amorphous Al2O3 with 7.2 OH per nm², reaction [C3H4F3S]* + MoO2Cl2 → Cl* + [C3H4F3S]MoO2Cl at a full inhibitor layer of CF3C2H4SH (bound by CF3C2H4SH + OH* → C3H4SF3* + H2O; 2.7 per nm²), less one molecule per cell,, 1.11 nm² cell, gas at 10 Pa; transition-state theory on r2SCAN+rVV10 (remark: not checked against measurements; an unconfirmed saddle; one patch of a glass that a learned potential made; other bonds change too; the slab has a lower form; with estimated vibrations); log10(net TOF / s⁻¹) at 250 °C, without competing reactions: 4.2; log10(net TOF / s⁻¹) at 400 °C, without competing reactions: 4.2; log10(net TOF / s⁻¹) at 550 °C, without competing reactions: 4.1